Relaxed structures from a DFT study of a Si vacancy near the interface of Si3N4 on Si(111)

They can include metastable forms and reference structures, such as a clean host or a free molecule. Learned potentials proposed many of the starting structures, and made any amorphous part.

A periodic cell (H25N83Si171, charge +2), relaxed in r2SCAN:
279
Lattice="11.5491 0 0 0 13.3358 0 -0.9832 0.6514 26.3475" pbc="T T T"
Si 1.594 3.385 0.494
Si 7.409 6.497 0.454
Si 11.114 6.679 0.481
Si 3.597 6.922 0.571
Si 11.207 0.307 0.726
Si 5.257 3.596 0.7
Si 1.776 10.18 0.658
Si 5.676 10.21 0.712
Si 3.476 0.183 0.767
Si 9.301 10.233 0.92
Si 9.323 3.382 1.007
Si 7.475 0.184 1.15
Si 1.621 5.685 1.181
Si 11.299 8.999 1.243
Si 7.458 8.846 1.379
Si 5.423 5.752 1.533
Si 3.674 9.096 1.452
Si 1.556 12.393 1.488
Si 5.45 12.408 1.549
Si 3.467 2.379 1.57
Si 7.237 2.477 1.614
Si 9.286 5.655 1.622
Si 11.305 2.407 1.717
Si 9.417 12.415 1.798
Si 1.62 5.684 3.661
Si 11.293 9.001 3.706
Si 3.61 9.041 3.806
Si 7.421 8.973 3.781
Si 3.52 2.38 3.914
Si 5.47 5.733 3.901
Si 1.599 12.384 3.858
Si 5.455 12.401 3.891
Si 7.353 2.411 3.957
Si 11.27 2.372 4.023
Si 9.278 5.693 3.973
Si 9.398 12.379 4.077
Si 1.661 7.896 4.522
Si 3.519 4.609 4.625
Si 11.262 4.62 4.65
Si 9.365 7.941 4.62
Si 7.394 11.239 4.593
Si 3.541 11.258 4.597
Si 1.634 1.245 4.739
Si 5.449 1.288 4.711
Si 9.299 1.291 4.746
Si 5.497 7.945 4.668
Si 11.302 11.193 4.681
Si 7.328 4.588 4.8
Si 1.654 7.892 6.913
Si 3.557 11.237 6.934
Si 3.487 4.587 7.019
Si 11.208 4.604 7.009
Si 5.485 7.946 7.018
Si 9.341 7.922 6.981
Si 11.283 11.25 7.021
Si 7.382 11.262 6.965
Si 5.454 1.249 7.076
Si 1.643 1.257 7.081
Si 9.309 1.265 7.091
Si 7.291 4.547 7.201
Si 1.661 10.118 7.704
Si 9.316 10.159 7.718
Si 1.562 3.502 7.833
Si -0.271 6.818 7.753
Si 3.572 6.802 7.78
Si 7.391 6.82 7.788
Si 5.47 10.173 7.79
Si 3.564 13.42 7.779
Si -0.291 13.494 7.835
Si 9.288 3.473 7.867
Si 7.38 13.476 7.856
Si 5.297 3.413 7.997
Si 1.696 10.182 10.019
Si 9.34 10.185 10.038
Si -0.239 6.837 10.096
Si 3.591 6.782 10.144
Si 7.444 6.829 10.122
Si 5.488 10.188 10.148
Si 3.662 13.511 10.101
Si 1.679 3.549 10.194
Si 9.367 3.488 10.227
Si 7.368 13.461 10.246
Si -0.248 13.551 10.2
Si 3.803 2.489 10.592
Si -0.244 9.101 10.727
Si 9.376 5.742 10.9
Si 3.57 9.033 10.853
Si 7.433 9.081 10.866
Si 1.723 12.413 10.863
Si 9.39 12.382 10.915
Si 1.669 5.768 11.02
Si -0.233 2.429 11.136
Si 5.458 12.356 11.126
Si 5.546 6.008 11.213
Si 7.733 2.178 11.304
Si 3.757 2.423 12.967
Si -0.244 9.1 13.01
Si 9.395 5.827 13.209
Si 3.488 9.065 13.161
Si 7.436 9.105 13.177
Si 9.409 12.353 13.229
Si 1.706 12.461 13.186
Si 1.8 5.829 13.4
Si -0.232 2.597 13.549
Si 5.632 5.744 13.579
Si 5.423 12.321 13.557
Si 7.549 2.307 13.681
Si 1.763 1.397 13.905
Si 9.404 8.07 13.893
Si -0.164 11.27 13.898
Si 5.459 8.152 14.011
Si 7.476 11.266 14.045
Si 3.665 4.496 14.06
Si 1.551 8.078 14.096
Si -0.214 5.059 14.229
Si 3.407 11.142 14.192
Si 9.639 1.058 14.324
Si 5.365 1.223 14.31
Si 7.694 4.681 14.359
H 7.651 11.046 15.511
N 2.04 1.45 15.618
N 9.71 8.236 15.603
N 5.407 8.704 15.64
N 0.179 11.234 15.627
N 3.553 3.886 15.651
H 7.099 2.17 15.789
N -0.514 5.881 15.833
N 1.061 8.441 15.807
N 3.022 10.468 15.819
N 9.9 13.59 15.874
N 4.824 1.248 16.03
N 8.12 4.832 16.047
H 9.371 9.108 16.001
H 1.659 0.706 16.209
H 6.164 8.365 16.231
Si 3.386 2.25 16.274
Si -0.398 7.628 16.34
Si 1.351 10.119 16.338
Si 4.319 9.584 16.649
H -0.278 3.183 16.697
Si 9.75 5.014 16.66
Si -0.538 12.404 16.682
N 7.175 2.27 16.799
N 10.287 3.382 16.836
Si 8.799 13.357 17.206
Si 7.113 3.958 17.266
Si 4.028 4.408 17.258
N 7.074 13.015 17.253
Si 5.975 1.156 17.367
N 5.636 4.644 17.466
H 3.233 7.641 17.514
H 8.22 7.841 17.541
H 3.546 12.435 17.591
H 1.987 5.431 17.662
N 5.243 10.581 17.681
N 9.709 11.909 17.675
N 0.714 13.071 17.71
N 3.668 8.516 17.799
N 3.275 2.871 17.853
N 2.93 5.529 18.023
N 1.005 10.417 18.028
Si 6.638 11.511 18.04
H 0.426 0.613 18.136
N 10.864 8.162 18.056
N 9.625 5.804 18.181
Si 9.648 2.721 18.282
N 9.396 1.049 18.434
Si 9.302 7.427 18.426
N 7.875 10.363 18.53
N 3.248 12.162 18.522
N 8.175 3.623 18.641
Si 1.584 11.947 18.72
H 10.125 5.365 18.947
N 5.142 1.433 18.993
Si 0.107 9.347 19.054
Si 9.268 11.216 19.149
H 0.178 3.507 19.155
Si 4.482 11.162 19.195
Si 4.45 8.38 19.31
Si 3.762 2.555 19.431
N -0.596 2.912 19.423
N 6.144 8.12 19.366
H 7.346 1.066 19.541
N 5.916 12.078 19.481
Si 3.075 5.576 19.739
Si 7.36 9.259 19.683
Si 8.708 0.67 19.95
H 1.692 1.584 19.923
N 8.492 7.777 20.006
N 10.362 10.156 20.017
N 3.716 7.119 20.145
Si 7.792 4.187 20.179
Si 5.597 13.594 20.165
N 4.064 4.156 20.251
N 6.601 5.419 20.279
N 4.147 9.816 20.272
N 8.615 12.332 20.318
N 1.205 9.006 20.36
N 1.515 11.973 20.448
N 2.446 1.984 20.476
N 1.525 6.108 20.534
Si 6.833 7.016 20.471
Si 2.213 7.685 20.837
H 9.09 7.878 20.834
N 9.285 4.529 20.939
Si 10.382 3.166 20.998
N 9.177 1.825 21.157
N 6.774 3.244 21.23
Si 5.501 4.413 21.215
N 7.213 9.94 21.22
N 4.383 12.953 21.256
Si 1.372 10.493 21.382
N 6.574 0.664 21.566
Si 2.781 12.512 21.622
Si 7.756 11.553 21.721
N 0.337 3.914 21.789
Si 10.223 10.102 21.797
Si 0.664 5.576 21.908
Si 7.614 1.969 21.974
Si 3.779 9.649 22.044
N 6.529 7.361 22.142
Si 2.068 1.969 22.196
N 2.753 10.939 22.344
N 2.74 8.255 22.384
Si 9.424 5.043 22.531
N -0.84 6.209 22.534
N 0.16 10.434 22.528
Si 6.611 8.98 22.554
N 9.133 11.172 22.611
Si 5.497 13.142 22.569
N 9.614 8.699 22.772
N 2.424 13.684 22.757
N 5.175 4.993 22.861
N 6.543 11.901 23.013
H 2.612 5.493 23.096
N 5.088 9.556 23.075
N 0.593 1.92 23.187
N 3.324 2.702 23.24
N 8.045 5.51 23.322
N 1.69 5.886 23.287
N 9.948 3.63 23.423
Si 6.446 6.117 23.384
Si 0.096 3.526 23.493
N 7.807 1.914 23.671
Si 10.484 7.476 23.665
Si 1.978 7.545 23.781
Si 8.913 9.928 23.803
Si 3.295 1.082 24.019
Si 4.38 3.861 23.996
N 4.96 13.916 24.006
N 7.295 9.539 24.092
Si 5.953 10.664 24.077
N 0.428 8.207 24.152
Si 0.203 9.947 24.187
Si 6.349 1.54 24.56
Si 9.115 2.677 24.591
Si 0.58 1.702 24.893
N 5.594 3 24.875
N 10.182 10.182 24.92
Si 8.338 5.702 25.002
H 3.914 7.952 24.983
H 2.046 11.19 24.983
N 9.667 6.873 25.145
N 0.63 3.482 25.169
H 6.281 3.677 25.205
N 6.714 6.449 25.156
N 2.963 7.655 25.183
H 4.935 12.264 25.217
H 3.307 5.542 25.324
N 1.145 10.835 25.276
H 10.147 11.126 25.29
N 2.158 0.988 25.379
N 10.341 1.468 25.353
N 3.849 4.689 25.391
N 5.058 11.263 25.382
N 8.521 4.04 25.608
H 7.65 13.334 25.601
H 8.125 11.282 25.835
N 7.058 0.776 25.867

A periodic cell (H25N83Si171, charge +2), relaxed in r2SCAN:
279
Lattice="11.5491 0 0 0 13.3358 0 -0.9832 0.6514 26.3475" pbc="T T T"
Si 1.595 3.39 0.495
Si 7.41 6.5 0.453
Si 11.112 6.682 0.485
Si 3.597 6.929 0.577
Si 11.208 0.314 0.732
Si 5.256 3.601 0.698
Si 1.772 10.183 0.666
Si 5.676 10.215 0.713
Si 3.476 0.187 0.767
Si 9.299 10.241 0.925
Si 9.324 3.386 1.013
Si 7.473 0.191 1.153
Si 1.619 5.692 1.185
Si 11.293 9.004 1.25
Si 7.456 8.852 1.384
Si 5.426 5.759 1.533
Si 3.672 9.109 1.469
Si 1.557 12.399 1.497
Si 3.468 2.384 1.571
Si 7.237 2.484 1.619
Si 9.285 5.66 1.63
Si 5.449 12.412 1.552
Si 11.309 2.414 1.726
Si 9.415 12.423 1.802
Si 1.622 5.695 3.667
Si 11.28 9.011 3.715
Si 7.412 8.982 3.787
Si 3.603 9.06 3.83
Si 3.523 2.391 3.916
Si 5.476 5.745 3.899
Si 1.595 12.4 3.869
Si 5.453 12.413 3.895
Si 7.349 2.421 3.962
Si 11.273 2.386 4.035
Si 9.274 5.697 3.986
Si 9.394 12.393 4.082
Si 1.653 7.911 4.531
Si 3.527 4.626 4.621
Si 9.351 7.948 4.633
Si 7.391 11.249 4.599
Si 3.539 11.291 4.632
Si 5.449 1.292 4.72
Si 11.268 4.635 4.667
Si 5.491 7.958 4.682
Si 11.296 11.206 4.686
Si 1.64 1.261 4.755
Si 9.299 1.306 4.754
Si 7.326 4.594 4.818
Si 1.646 7.906 6.918
Si 3.511 4.609 7.006
Si 11.214 4.622 7.03
Si 9.311 7.929 6.996
Si 5.471 7.952 7.032
Si 3.556 11.274 6.985
Si 7.381 11.277 6.971
Si 11.274 11.268 7.025
Si 1.641 1.291 7.103
Si 5.463 1.273 7.078
Si 9.31 1.285 7.1
Si 7.28 4.55 7.216
Si 1.653 10.14 7.71
Si 9.312 10.17 7.728
Si 1.599 3.542 7.848
Si -0.288 6.844 7.758
Si 3.555 6.819 7.806
Si 7.368 6.816 7.825
Si 5.473 10.191 7.807
Si -0.289 13.512 7.845
Si 9.294 3.493 7.885
Si 3.575 13.502 7.851
Si 7.383 13.49 7.864
Si 5.29 3.409 8.051
Si 1.669 10.186 10.018
Si 9.286 10.175 10.047
Si -0.321 6.866 10.094
Si 9.429 3.487 10.241
Si 1.837 3.656 10.201
Si 7.291 6.724 10.16
Si 3.561 6.853 10.17
Si 5.474 10.199 10.161
Si 3.674 13.434 10.186
Si -0.243 13.582 10.208
Si 7.378 13.488 10.252
Si 4.358 3.365 10.542
Si -0.281 9.122 10.738
Si 9.307 5.744 10.894
Si 7.394 9.008 10.866
Si 3.542 9.076 10.861
Si 1.7 12.412 10.874
Si 9.392 12.39 10.923
Si 1.618 5.862 11.006
Si -0.114 2.48 11.12
Si 5.366 5.613 11.151
Si 5.507 12.363 11.178
Si 7.723 2.219 11.297
Si 3.841 2.384 12.839
Si -0.258 9.085 13.018
Si 9.38 5.808 13.205
Si 3.489 9.058 13.168
Si 7.415 9.07 13.176
Si 9.402 12.343 13.238
Si 1.7 12.429 13.184
Si 1.791 5.821 13.377
Si -0.201 2.597 13.532
Si 5.604 5.733 13.567
Si 5.443 12.303 13.594
Si 7.581 2.307 13.676
Si 1.799 1.386 13.82
Si 9.391 8.051 13.896
Si -0.171 11.256 13.908
Si 3.673 4.482 14.039
Si 5.446 8.102 14.016
Si 1.553 8.072 14.099
Si 7.486 11.227 14.058
Si -0.218 5.057 14.221
Si 3.414 11.13 14.199
Si 9.664 1.054 14.322
Si 5.416 1.22 14.296
Si 7.668 4.682 14.359
N 2.094 1.393 15.535
H 7.678 11.009 15.522
N 3.527 3.845 15.615
N 9.704 8.225 15.606
N 5.404 8.7 15.635
N 0.176 11.222 15.632
H 7.139 2.152 15.788
N -0.517 5.876 15.827
N 1.06 8.435 15.809
N 3.023 10.466 15.827
N 9.919 13.593 15.878
N 4.851 1.244 16.013
N 8.108 4.834 16.047
H 9.364 9.097 16.001
H 1.779 0.579 16.065
Si 3.397 2.216 16.246
H 6.166 8.366 16.224
Si -0.401 7.623 16.339
Si 1.353 10.112 16.342
Si 4.326 9.58 16.648
H -0.287 3.187 16.689
Si 9.741 5.014 16.652
Si -0.525 12.404 16.686
N 7.197 2.258 16.799
N 10.276 3.381 16.826
Si 4.01 4.378 17.23
N 7.086 13.007 17.25
Si 8.812 13.357 17.207
Si 7.109 3.949 17.259
Si 5.991 1.149 17.359
N 5.617 4.606 17.444
H 3.239 7.638 17.508
H 8.218 7.844 17.545
H 1.976 5.433 17.646
H 3.556 12.424 17.596
N 5.251 10.575 17.683
N 9.722 11.911 17.68
N 0.743 13.059 17.694
N 3.263 2.838 17.827
N 3.67 8.513 17.798
N 2.922 5.503 18.006
N 1.008 10.413 18.033
Si 6.647 11.505 18.039
H 0.525 0.644 18.062
N 10.864 8.159 18.057
N 9.622 5.803 18.175
Si 9.644 2.723 18.277
N 9.401 1.05 18.437
Si 9.302 7.425 18.425
N 7.885 10.361 18.532
N 3.259 12.156 18.529
N 8.169 3.625 18.639
Si 1.594 11.941 18.721
H 10.127 5.363 18.936
N 5.147 1.427 18.982
H 0.177 3.515 19.147
Si 0.109 9.342 19.056
Si 4.492 11.156 19.198
Si 9.275 11.216 19.151
Si 4.453 8.374 19.307
Si 3.759 2.543 19.413
N -0.6 2.925 19.415
N 6.148 8.119 19.365
H 7.349 1.061 19.54
N 5.925 12.074 19.482
Si 3.072 5.566 19.724
Si 7.366 9.257 19.684
Si 8.713 0.67 19.95
H 1.703 1.546 19.927
N 8.494 7.772 20.007
N 10.366 10.153 20.02
N 3.715 7.109 20.134
N 4.062 4.146 20.235
Si 7.789 4.188 20.177
Si 5.602 13.592 20.161
N 6.594 5.418 20.271
N 4.152 9.809 20.273
N 8.621 12.332 20.32
N 1.207 9 20.363
N 1.52 11.968 20.449
N 2.447 1.979 20.468
N 1.526 6.101 20.528
Si 6.834 7.014 20.47
Si 2.217 7.677 20.834
H 9.093 7.872 20.835
N 9.281 4.532 20.94
Si 10.381 3.171 20.991
N 9.179 1.829 21.156
N 6.771 3.244 21.228
Si 5.496 4.409 21.207
N 7.218 9.938 21.221
N 4.386 12.95 21.253
Si 1.375 10.489 21.384
N 6.577 0.665 21.565
Si 2.786 12.508 21.622
Si 7.759 11.552 21.721
N 0.333 3.913 21.787
Si 10.226 10.101 21.8
Si 0.665 5.574 21.905
Si 7.614 1.971 21.973
Si 3.782 9.644 22.044
N 6.531 7.359 22.141
Si 2.069 1.968 22.192
N 2.757 10.934 22.345
N 2.747 8.248 22.382
Si 9.424 5.043 22.532
N -0.839 6.208 22.535
N 0.164 10.433 22.532
Si 6.615 8.979 22.555
N 9.136 11.172 22.614
Si 5.499 13.142 22.567
N 9.616 8.699 22.775
N 2.425 13.683 22.753
N 5.171 4.992 22.855
N 6.544 11.901 23.012
H 2.615 5.496 23.087
N 5.092 9.554 23.075
N 0.595 1.921 23.189
N 3.323 2.702 23.237
N 8.043 5.508 23.324
N 1.693 5.885 23.284
N 9.948 3.633 23.428
Si 6.444 6.114 23.382
Si 0.095 3.527 23.493
N 7.806 1.918 23.672
Si 10.486 7.475 23.667
Si 1.979 7.545 23.781
Si 8.914 9.928 23.805
Si 3.295 1.082 24.017
Si 4.377 3.862 23.994
N 4.961 13.918 24.003
N 7.296 9.539 24.094
Si 5.954 10.664 24.077
N 0.43 8.207 24.152
Si 0.204 9.947 24.191
Si 6.347 1.544 24.559
Si 9.114 2.681 24.595
Si 0.581 1.706 24.894
N 5.589 3.002 24.875
N 10.183 10.181 24.924
Si 8.337 5.703 25.003
H 3.913 7.954 24.988
H 2.048 11.184 24.994
N 9.666 6.874 25.147
N 0.63 3.485 25.17
H 6.274 3.679 25.208
N 6.713 6.449 25.156
N 2.959 7.666 25.187
H 4.934 12.264 25.216
H 3.301 5.543 25.323
N 1.143 10.834 25.284
H 10.148 11.125 25.293
N 2.159 0.99 25.379
N 10.341 1.472 25.359
N 3.848 4.693 25.389
N 5.057 11.263 25.382
N 8.521 4.042 25.613
H 7.647 13.34 25.605
H 8.123 11.288 25.839
N 7.053 0.781 25.869

A periodic cell (H25N83Si171, charge +1, net moment 1 μB), relaxed in r2SCAN:
279
Lattice="11.5491 0 0 0 13.3358 0 -0.9832 0.6514 26.3475" pbc="T T T"
Si 1.591 3.384 0.499
Si 7.404 6.497 0.46
Si 11.111 6.678 0.491
Si 3.595 6.918 0.576
Si 11.206 0.306 0.729
Si 5.254 3.594 0.702
Si 1.774 10.176 0.665
Si 5.675 10.208 0.714
Si 3.475 0.181 0.767
Si 9.301 10.231 0.929
Si 9.319 3.382 1.01
Si 7.472 0.185 1.154
Si 1.616 5.682 1.188
Si 11.297 8.995 1.261
Si 7.455 8.846 1.389
Si 5.42 5.748 1.541
Si 3.672 9.092 1.456
Si 1.554 12.39 1.489
Si 3.464 2.376 1.571
Si 7.233 2.478 1.621
Si 9.277 5.653 1.631
Si 5.448 12.405 1.552
Si 11.299 2.404 1.721
Si 9.413 12.414 1.804
Si 1.614 5.675 3.671
Si 11.287 8.993 3.72
Si 3.607 9.033 3.811
Si 7.414 8.969 3.794
Si 3.515 2.374 3.914
Si 5.463 5.723 3.91
Si 1.596 12.379 3.859
Si 5.451 12.399 3.894
Si 7.34 2.41 3.965
Si 11.261 2.37 4.029
Si 9.256 5.681 3.989
Si 9.393 12.378 4.085
Si 1.658 7.888 4.531
Si 3.511 4.601 4.636
Si 9.356 7.931 4.632
Si 7.388 11.238 4.604
Si 3.538 11.251 4.598
Si 1.627 1.24 4.739
Si 5.439 1.281 4.721
Si 11.249 4.618 4.656
Si 5.492 7.936 4.68
Si 11.297 11.19 4.685
Si 9.288 1.291 4.756
Si 7.306 4.576 4.841
Si 1.656 7.878 6.924
Si 3.552 11.224 6.934
Si 3.486 4.564 7.025
Si 11.183 4.598 7.016
Si 5.481 7.933 7.032
Si 9.328 7.911 6.994
Si 11.279 11.242 7.024
Si 7.376 11.266 6.979
Si 1.634 1.251 7.08
Si 5.437 1.252 7.077
Si 9.294 1.265 7.103
Si 7.239 4.518 7.253
Si 1.657 10.107 7.706
Si 9.312 10.155 7.721
Si 1.544 3.501 7.826
Si -0.277 6.813 7.759
Si 3.571 6.781 7.795
Si 7.382 6.801 7.813
Si 5.467 10.164 7.797
Si 3.555 13.406 7.772
Si 11.248 13.491 7.834
Si 9.264 3.473 7.888
Si 7.361 13.483 7.872
Si 5.228 3.368 8.114
Si 1.713 10.18 10.022
Si 9.354 10.204 10.04
Si -0.225 6.842 10.101
Si 7.448 6.845 10.147
Si 3.656 13.52 10.092
Si 1.696 3.538 10.182
Si 9.379 3.489 10.246
Si 3.629 6.759 10.161
Si 5.498 10.192 10.156
Si -0.248 13.556 10.2
Si 7.372 13.503 10.264
Si 3.846 2.515 10.504
Si -0.234 9.108 10.721
Si 1.726 12.414 10.85
Si 9.389 5.751 10.895
Si 3.585 9.015 10.851
Si 7.457 9.095 10.862
Si 9.381 12.401 10.905
Si 1.686 5.762 11.008
Si -0.218 2.442 11.119
Si 5.462 12.372 11.113
Si 5.586 5.927 11.217
Si 7.654 2.274 11.297
Si 3.792 2.45 12.916
Si -0.239 9.108 13.005
Si 9.397 5.83 13.207
Si 3.503 9.065 13.162
Si 7.439 9.113 13.172
Si 9.412 12.37 13.222
Si 1.712 12.467 13.172
Si 1.809 5.83 13.39
Si -0.219 2.596 13.533
Si 5.428 12.337 13.546
Si 5.643 5.771 13.599
Si 7.567 2.32 13.685
Si 1.792 1.413 13.863
Si 9.408 8.077 13.886
Si -0.161 11.282 13.889
Si 3.689 4.507 14.048
Si 5.475 8.149 14.021
Si 7.481 11.277 14.035
Si 1.56 8.083 14.085
Si -0.205 5.061 14.219
Si 3.418 11.15 14.179
Si 9.636 1.078 14.321
Si 5.388 1.246 14.294
Si 7.691 4.688 14.366
H 7.656 11.068 15.503
N 2.062 1.452 15.582
N 3.559 3.89 15.64
N 9.714 8.241 15.6
N 5.429 8.748 15.639
N 0.18 11.239 15.622
H 7.127 2.171 15.792
N -0.505 5.886 15.832
N 1.068 8.448 15.803
N 3.027 10.482 15.816
N 9.908 13.601 15.874
N 4.838 1.26 16.021
H 9.388 9.12 15.991
N 8.128 4.842 16.057
H 1.7 0.684 16.151
H 6.201 8.437 16.225
Si 3.396 2.254 16.257
Si -0.392 7.634 16.329
Si 1.356 10.127 16.328
Si 4.327 9.602 16.643
H -0.275 3.18 16.685
Si 9.759 5.021 16.657
Si -0.533 12.413 16.674
N 7.192 2.272 16.804
N 10.294 3.39 16.841
Si 4.033 4.407 17.246
Si 8.807 13.367 17.203
Si 7.122 3.962 17.266
N 7.081 13.022 17.257
Si 5.982 1.165 17.358
N 5.64 4.635 17.472
H 3.238 7.656 17.502
H 8.223 7.841 17.539
H 1.994 5.441 17.65
H 3.553 12.44 17.595
N 5.246 10.592 17.688
N 9.717 11.918 17.675
N 0.726 13.073 17.7
N 3.275 2.87 17.842
N 3.675 8.527 17.792
N 2.936 5.529 18.017
N 1.011 10.423 18.024
Si 6.644 11.52 18.041
H 0.465 0.633 18.105
N 10.868 8.169 18.053
N 9.635 5.809 18.183
Si 9.654 2.728 18.284
N 9.402 1.055 18.438
Si 9.31 7.431 18.421
N 7.88 10.37 18.53
N 3.254 12.171 18.527
N 8.182 3.629 18.645
Si 1.588 11.952 18.715
H 10.158 5.38 18.938
N 5.147 1.439 18.99
Si 0.112 9.353 19.048
Si 9.274 11.223 19.146
H 0.182 3.513 19.16
Si 4.488 11.171 19.198
Si 4.453 8.387 19.303
Si 3.764 2.559 19.42
N -0.591 2.918 19.427
N 6.147 8.125 19.364
H 7.35 1.071 19.544
N 5.924 12.084 19.487
Si 3.078 5.58 19.732
Si 7.365 9.264 19.68
Si 8.713 0.676 19.949
H 1.69 1.598 19.919
N 8.496 7.782 20.003
N 10.367 10.161 20.016
N 3.717 7.125 20.138
N 4.067 4.16 20.247
Si 7.797 4.193 20.179
Si 5.601 13.602 20.163
N 6.604 5.424 20.279
N 4.151 9.821 20.271
N 8.62 12.337 20.318
N 1.207 9.01 20.357
N 1.517 11.976 20.446
N 2.448 1.99 20.472
N 1.528 6.111 20.533
Si 6.837 7.022 20.469
Si 2.215 7.689 20.834
H 9.094 7.883 20.831
N 9.288 4.535 20.944
Si 10.384 3.171 21.001
N 9.18 1.83 21.159
N 6.777 3.25 21.232
Si 5.503 4.417 21.213
N 7.216 9.943 21.218
N 4.384 12.958 21.254
Si 1.373 10.498 21.379
N 6.574 0.672 21.568
Si 2.783 12.517 21.619
Si 7.758 11.557 21.717
N 0.339 3.918 21.792
Si 10.226 10.105 21.796
Si 0.667 5.58 21.909
Si 7.616 1.974 21.975
Si 3.781 9.652 22.041
N 6.533 7.364 22.141
Si 2.069 1.973 22.193
N 2.756 10.943 22.341
N 2.743 8.258 22.382
Si 9.426 5.047 22.535
N -0.837 6.211 22.539
N 0.163 10.437 22.528
Si 6.614 8.985 22.551
N 9.135 11.175 22.609
Si 5.497 13.147 22.567
N 9.617 8.702 22.772
N 2.424 13.688 22.753
N 5.175 4.998 22.859
N 6.544 11.904 23.01
H 2.617 5.499 23.093
N 5.09 9.56 23.072
N 0.594 1.923 23.187
N 3.325 2.705 23.238
N 8.046 5.514 23.325
N 1.695 5.889 23.286
N 9.949 3.632 23.425
Si 6.447 6.121 23.385
Si 0.097 3.528 23.496
N 7.809 1.915 23.673
Si 10.485 7.479 23.67
Si 1.981 7.549 23.782
Si 8.915 9.932 23.802
Si 3.294 1.084 24.018
Si 4.381 3.864 23.995
N 4.96 13.919 24.005
N 0.431 8.21 24.15
N 7.297 9.543 24.089
Si 5.954 10.667 24.076
Si 0.204 9.95 24.188
Si 6.349 1.542 24.56
Si 9.116 2.679 24.595
Si 0.58 1.704 24.894
N 5.595 3.002 24.869
N 10.183 10.182 24.917
Si 8.337 5.705 25.007
H 3.917 7.944 24.989
H 2.049 11.185 24.992
N 9.666 6.876 25.148
N 0.63 3.483 25.17
H 6.279 3.678 25.207
N 6.712 6.452 25.156
N 2.962 7.656 25.184
H 4.939 12.264 25.222
H 3.304 5.539 25.326
N 1.144 10.835 25.28
H 10.147 11.118 25.305
N 2.158 0.989 25.376
N 10.341 1.469 25.354
N 3.85 4.689 25.391
N 5.059 11.262 25.382
N 8.519 4.042 25.609
H 7.654 13.341 25.606
H 8.127 11.276 25.842
N 7.056 0.779 25.869
